Computed values

2×1-reconstructed (100) face of silicon with one hydrogen atom chemisorbed on every dimer atom, band of the C-H stretch of CH bonded to two C and Ru (5 modes per cell) at the reacting site after the step Si-H* + RuCp2 → Si-Ru(C5H5)* + CpH, 1.2 nm² cell; DFT (PBEsol) (remark: the product may have lower forms); mean length of the stretching bonds 1.091 Å
(101)-oriented alpha-cristobalite SiO₂ with 4.9 Q3 Si-OH surface sites per nm², band of the O-H stretch of hydrogen-bonded OH bonded to Hf and Si (one mode per cell) at the reacting site before the step O-HfCl3* + H2O → O-HfCl2(OH)* + HCl (earlier: HfCl4 binds at O-H and loses Cl as HCl), 1.6 nm² cell; DFT (PBEsol); mean length of the stretching bonds 0.998 Å